Calculated properties

1. pristine Ta(110), ordered monolayer of the phosphonic acid C6H7O3P (R-PO(OH)2 → RPO3H* + ½ H2, R = phenyl), molecular coverage 4.35 nm⁻², 2 per periodic cell: rev-vdW-DF2 (remark: this kind of calculation missed its lab check; such changes were mostly too negative; a ring has leant over, and binds through its carbons; a proton has passed between the heads, so the equation gives their average form) work function shift ΔΦ on coating -1.20 eV
2. amorphous ternary oxide containing gallium and zinc in a mole ratio of 1 to 1, O atom (bonded to 1 Ga and 3 Zn; 2.72 Å from the defect) at an O vacancy holding two H (charge 0; as two H on metals; the missing O was bonded to 2 Ga and 1 Zn; nearest metals Ga at 1.7 Å, Ga at 2.0 Å, Zn at 2.4 Å, Zn at 3.0 Å and Zn at 3.3 Å): LAK on r2SCAN geometries (remark: such values missed their lab check; a learned potential made the glass) nuclear quadrupole coupling constant C_Q of ¹⁷O 2.33 MHz
3. pristine C54 TiSi2(001), surface Si atom (bonded to Si and 4 Ti, and to W of the adsorbate; 0.1 Å below the adsorbate-free surface's top heavy atom) beside reacted WCl5 (split into Cl4W (on Si and Ti) and Cl (on Ti)), θ = 0.64 nm⁻²: RPBE ΔSCF on r2SCAN+rVV10 geometries (remark: its lab check passed, but had no case like this; the thin slab distorts; the surface is metastable, as it has a lower form; other products may be lower) Si 2p3/2 binding energy (referenced to the Fermi level, calibrated to one measured line) 99.35 eV, Si 2p3/2 binding energy shift relative to the substrate peak 0.28 eV
4. GaN, Be–Sn defect pair (Be_{Ga}–Sn_{Ga}), charge 0, atom: Be with 4 N at 1.79 to 1.86 Å, part of the defect: r2SCAN meta-GGA net Bader charge on Be in the ground state 1.71 e